trigonal Hf3V2CN4 [P3m1, No. 156]
functional: GGA-PBEsol
magnetic moment: 0.09 μB/atom

rhombohedral In7NAs6 [R3, No. 146]
functional: HISS
calculated band gap: 0.45 eV

hexagonal MgAg6Al [P-6m2, No. 187]
functional: MACE-MPA-0 (machine-learned potential)
remark: without LO-TO splitting
highest zone-center phonon: 210 cm-1

ZrTe [P4/nmm], +2.4% biaxial strain in the (001) plane, other dimensions held
functional: HSE06+D3(BJ)
energy relative to the unstrained cell: 20.03 meV/atom
mean in-plane stress, positive in tension: 5.585 GPa

Rb2InBiI6 [R-3]
functional: GGA-PBEsol
lattice constant a: 8.765 Å
lattice constant c: 20.91 Å
density: 4.497 g/cm³
mean distance to the nearest neighbour: 3.213 Å
shortest distance from Rb to its first shell of neighbours: 3.694 Å
longest distance from Rb to its first shell of neighbours: 3.836 Å

Ba2SbBr [P4/mmm]
functional: r²SCAN
density of states within about 0.2 eV of the Fermi level: 0.052 states/eV per atom

Zr4AgGa [I422]
functional: r2SCAN+SOC
density of states within about 0.2 eV of the Fermi level: 1.028 states/eV per atom

MnIr7 [Fm-3m]
functional: GGA-PBEsol
remark: not the ground state
volume: 13.8 Å³/atom